With r2SCAN meta-GGA, we obtain for ordered CaPd2Ge0.5Si0.5 (P-3m1) an electric field gradient V_zz at Ca of -2.62 ×10²¹ V/m², a η of the EFG at Ca of 0.00, a magnitude of the Ca quadrupole coupling constant of 2.59 MHz, a highest Ca NQR frequency of 0.555 MHz, an electric field gradient V_zz at Ge of 10.0 ×10²¹ V/m² and a η of the EFG at Ge of 0.00.

Calculations on Cs2Hg2GeI4 (I4/mmm) with r2SCAN+rVV10 yield an electric field gradient V_zz at Cs of 2.97 ×10²¹ V/m², a η of the EFG at Cs of 0.00, a magnitude of the Cs quadrupole coupling constant of 0.246 MHz, a highest Cs NQR frequency of 0.053 MHz, an electric field gradient V_zz at Ge of -4.34 ×10²¹ V/m² and a η of the EFG at Ge of 0.00.

Calculations on Cs4TlCa3Br12 (Im-3m) with r2SCAN+rVV10 yield an electric field gradient V_zz at Ca of -0.194 ×10²¹ V/m², a η of the EFG at Ca of 0.00, a magnitude of the Ca quadrupole coupling constant of 0.191 MHz and a highest Ca NQR frequency of 0.041 MHz.

Calculations on the Pr-Ni-Ga compound Pr3Ni2Ga2 (Pbcm) with r2SCAN meta-GGA yield an electric field gradient V_zz at Ni of 6.39 ×10²¹ V/m², a η of the EFG at Ni of 0.07, a magnitude of the Ni quadrupole coupling constant of 25.0 MHz and a highest Ni NQR frequency of 12.5 MHz.

With r2SCAN meta-GGA, we obtain for the Nb-Pt-Zn compound Nb2Pt9Zn (P4/mmm) an electric field gradient V_zz at Nb of 1.01 ×10²¹ V/m², a η of the EFG at Nb of 0.00, a magnitude of the Nb quadrupole coupling constant of 7.81 MHz, a highest Nb NQR frequency of 1.30 MHz, an electric field gradient V_zz at Zn of 1.15 ×10²¹ V/m² and a η of the EFG at Zn of 0.00.

With r2SCAN meta-GGA, we obtain for Pd7AuSb2 (I4/mmm) an electric field gradient V_zz at Sb of -8.90 ×10²¹ V/m², a η of the EFG at Sb of 0.00, a magnitude of the Sb quadrupole coupling constant of 117 MHz and a highest Sb NQR frequency of 35.1 MHz.

With r2SCAN meta-GGA, we obtain for Ca2HfRh4As3 (calcium hafnium rhodium arsenide) (P-4m2) an electric field gradient V_zz at Ca of -0.61 ×10²¹ V/m², a η of the EFG at Ca of 0.19, a magnitude of the Ca quadrupole coupling constant of 0.603 MHz, a highest Ca NQR frequency of 0.129 MHz, an electric field gradient V_zz at Hf of 4.33 ×10²¹ V/m² and a η of the EFG at Hf of 0.00.

Calculations on Rb2VS3 (rubidium vanadium sulfide) (C2/m) with r2SCAN+rVV10 yield an electric field gradient V_zz at V of 5.47 ×10²¹ V/m², a η of the EFG at V of 0.63, a magnitude of the V quadrupole coupling constant of 6.88 MHz and a highest V NQR frequency of 1.41 MHz.

With r2SCAN+rVV10, we obtain for NaTlBr2 (sodium thallium bromide) (R-3m) an electric field gradient V_zz at Na of 0.134 ×10²¹ V/m², a η of the EFG at Na of 0.00, a magnitude of the Na quadrupole coupling constant of 0.337 MHz, a highest Na NQR frequency of 0.169 MHz, an electric field gradient V_zz at Tl of -5.14 ×10²¹ V/m² and a η of the EFG at Tl of 0.00.

With r2SCAN meta-GGA, we obtain for YCuZn11 (C2/m) an electric field gradient V_zz at Y of -1.42 ×10²¹ V/m², a η of the EFG at Y of 0.86, an electric field gradient V_zz at Cu of -1.21 ×10²¹ V/m², a η of the EFG at Cu of 0.37, a magnitude of the Cu quadrupole coupling constant of 6.45 MHz and a highest Cu NQR frequency of 3.30 MHz.

Calculations on the La-Pt compound LaPt (Cmcm) with r2SCAN meta-GGA yield an electric field gradient V_zz at La of 2.34 ×10²¹ V/m², a η of the EFG at La of 0.07, a magnitude of the La quadrupole coupling constant of 11.7 MHz and a highest La NQR frequency of 2.50 MHz.

Calculations on BaLaS2 (P63/mmc) with r2SCAN+rVV10 yield an electric field gradient V_zz at Ba of -7.31 ×10²¹ V/m², a η of the EFG at Ba of 0.00, a magnitude of the Ba quadrupole coupling constant of 41.7 MHz, a highest Ba NQR frequency of 20.9 MHz, an electric field gradient V_zz at La of 2.09 ×10²¹ V/m² and a η of the EFG at La of 0.00.

Calculations on Rb3K2OsO6 (rubidium potassium osmium oxide) (C2/m) with r2SCAN meta-GGA yield an electric field gradient V_zz at K of 4.18 ×10²¹ V/m², a η of the EFG at K of 0.11, a magnitude of the K quadrupole coupling constant of 6.09 MHz and a highest K NQR frequency of 3.05 MHz.

With r2SCAN+rVV10, we obtain for BiSb (bismuth antimonide) (Pmma) an electric field gradient V_zz at Bi of 13.3 ×10²¹ V/m², a η of the EFG at Bi of 0.02, a magnitude of the Bi quadrupole coupling constant of 136 MHz, a highest Bi NQR frequency of 22.7 MHz, an electric field gradient V_zz at Sb of 7.56 ×10²¹ V/m² and a η of the EFG at Sb of 0.31.

With r2SCAN+rVV10, we obtain for RaIn2Po4 (I422) an electric field gradient V_zz at Ra of 3.81 ×10²¹ V/m², a η of the EFG at Ra of 0.00, an electric field gradient V_zz at In of 0.73 ×10²¹ V/m², a η of the EFG at In of 0.46, a magnitude of the In quadrupole coupling constant of 13.7 MHz and a highest In NQR frequency of 2.25 MHz.

With r2SCAN meta-GGA, we obtain for the Sr-Pd-Au-Zn compound SrPdAuZn (R3m) an electric field gradient V_zz at Sr of -5.91 ×10²¹ V/m², a η of the EFG at Sr of 0.00, a magnitude of the Sr quadrupole coupling constant of 43.6 MHz, a highest Sr NQR frequency of 7.26 MHz, an electric field gradient V_zz at Pd of 6.17 ×10²¹ V/m² and a η of the EFG at Pd of 0.00.

With r2SCAN+U, we obtain for Na2LiCrCl6 (sodium lithium chromium chloride) (R3) an electric field gradient V_zz at Li of 0.012 ×10²¹ V/m², a η of the EFG at Li of 0.00, a magnitude of the Li quadrupole coupling constant of 0.012 MHz, a highest Li NQR frequency of 0.006 MHz, an electric field gradient V_zz at Cr of -0.069 ×10²¹ V/m² and a η of the EFG at Cr of 0.00.

With r2SCAN meta-GGA, we obtain for the Ba-Ag-Ga compound Ba3AgGa (C2/m) an electric field gradient V_zz at Ag of -4.86 ×10²¹ V/m², a η of the EFG at Ag of 0.36, an electric field gradient V_zz at Ga of 3.87 ×10²¹ V/m², a η of the EFG at Ga of 0.75, a magnitude of the Ga quadrupole coupling constant of 16.0 MHz and a highest Ga NQR frequency of 8.73 MHz.

Calculations on Ce2BiH3 (cerium bismuth hydride) (C2/m) with r2SCAN meta-GGA yield an electric field gradient V_zz at Bi of 12.9 ×10²¹ V/m², a η of the EFG at Bi of 0.16, a magnitude of the Bi quadrupole coupling constant of 132 MHz and a highest Bi NQR frequency of 21.9 MHz.

Calculations on La3Rh7Ge2 (R-3m) with r2SCAN meta-GGA yield an electric field gradient V_zz at Ge of -9.16 ×10²¹ V/m², a η of the EFG at Ge of 0.00, a magnitude of the Ge quadrupole coupling constant of 43.4 MHz and a highest Ge NQR frequency of 7.24 MHz.

With r2SCAN+rVV10, we obtain for RaBiO2Br (Cmcm) an electric field gradient V_zz at O of 6.17 ×10²¹ V/m², a η of the EFG at O of 0.76, a magnitude of the O quadrupole coupling constant of 3.82 MHz, a highest O NQR frequency of 1.05 MHz, an electric field gradient V_zz at Br of -0.82 ×10²¹ V/m² and a η of the EFG at Br of 0.21.

With r2SCAN meta-GGA, we obtain for KSmPdO3 (potassium samarium palladium oxide) (C2/m) an electric field gradient V_zz at K of -1.09 ×10²¹ V/m², a η of the EFG at K of 0.32, a magnitude of the K quadrupole coupling constant of 1.59 MHz and a highest K NQR frequency of 0.811 MHz.

Calculations on Cs3SrPu2O9 (cesium strontium plutonium oxide) (Cm) with r2SCAN+U yield an electric field gradient V_zz at Sr of -1.68 ×10²¹ V/m², a η of the EFG at Sr of 0.65, a magnitude of the Sr quadrupole coupling constant of 12.4 MHz and a highest Sr NQR frequency of 1.99 MHz.

With r2SCAN meta-GGA, we obtain for YSc2AgN (yttrium scandium silver nitride) (P4/mmm) an electric field gradient V_zz at Ag of -5.52 ×10²¹ V/m², a η of the EFG at Ag of 0.00, an electric field gradient V_zz at N of 0.52 ×10²¹ V/m², a η of the EFG at N of 0.00, a magnitude of the N quadrupole coupling constant of 0.257 MHz and a highest N NQR frequency of 0.193 MHz.

Calculations on BaY2PtO5 (P4/mbm) with r2SCAN meta-GGA yield an electric field gradient V_zz at Ba of -6.53 ×10²¹ V/m², a η of the EFG at Ba of 0.00, a magnitude of the Ba quadrupole coupling constant of 37.2 MHz, a highest Ba NQR frequency of 18.6 MHz, an electric field gradient V_zz at Y of 5.44 ×10²¹ V/m² and a η of the EFG at Y of 0.11.

Calculations on La4Ce3YN8 (lanthanum cerium yttrium nitride) (R-3m) with r2SCAN meta-GGA yield an electric field gradient V_zz at Y of 2.07 ×10²¹ V/m² and a η of the EFG at Y of 0.00.

Calculations on the Rb-Na-Sc-Bi compound Rb2NaScBi2 (Ibam) with r2SCAN+rVV10 yield an electric field gradient V_zz at Bi of 19.7 ×10²¹ V/m², a η of the EFG at Bi of 0.04, a magnitude of the Bi quadrupole coupling constant of 201 MHz and a highest Bi NQR frequency of 33.5 MHz.

With r2SCAN+rVV10, we obtain for KIn2PaCl8 (potassium indium protactinium chloride) (P2/m) an electric field gradient V_zz at K of -1.76 ×10²¹ V/m², a η of the EFG at K of 0.53, a magnitude of the K quadrupole coupling constant of 2.56 MHz, a highest K NQR frequency of 1.34 MHz, an electric field gradient V_zz at In of 11.5 ×10²¹ V/m² and a η of the EFG at In of 0.72.

With r2SCAN meta-GGA, we obtain for the Ti-Au-In compound Ti3Au4In (P4/mmm) an electric field gradient V_zz at In of 12.4 ×10²¹ V/m², a η of the EFG at In of 0.00, a magnitude of the In quadrupole coupling constant of 231 MHz and a highest In NQR frequency of 38.4 MHz.

Calculations on SrSn4 (Cmcm) with r2SCAN meta-GGA yield an electric field gradient V_zz at Sr of 0.59 ×10²¹ V/m², a η of the EFG at Sr of 0.89, a magnitude of the Sr quadrupole coupling constant of 4.38 MHz and a highest Sr NQR frequency of 0.682 MHz.

With r2SCAN meta-GGA, we obtain for SrTi2Sb2O (P4/mmm) an electric field gradient V_zz at O of -1.54 ×10²¹ V/m², a η of the EFG at O of 0.10, a magnitude of the O quadrupole coupling constant of 0.954 MHz and a highest O NQR frequency of 0.286 MHz.

Calculations on Sr2ScWO6 (strontium scandium tungsten oxide) (R-3) with r2SCAN+U yield an electric field gradient V_zz at Sr of 2.19 ×10²¹ V/m², a η of the EFG at Sr of 0.02, a magnitude of the Sr quadrupole coupling constant of 16.2 MHz, a highest Sr NQR frequency of 2.70 MHz, an electric field gradient V_zz at Sc of 0.58 ×10²¹ V/m² and a η of the EFG at Sc of 0.01.